{"compound": "BeIn2S4", "space_group": "Fd-3m", "method": "r2SCAN+rVV10", "G [GPa]": 42, "Young's modulus [GPa]": 108}
{"compound": "Sr2MgSnO6", "space_group": "Fm-3m", "method": "DFT-r2SCAN", "G [GPa]": 35, "Young's modulus [GPa]": 97}
{"compound": "ScAsS3", "space_group": "Pnma", "method": "DFT-r2SCAN", "G [GPa]": 33, "Young's modulus [GPa]": 85}
{"compound": "PrRu4P12", "space_group": "Im-3", "method": "DFT-r2SCAN", "G [GPa]": 111, "Young's modulus [GPa]": 275}